Simulation summary

A 2D sheet of Mo2 O8 Zr1 was studied in LDA, where its E_vac − E_CBM equals 5.82 eV.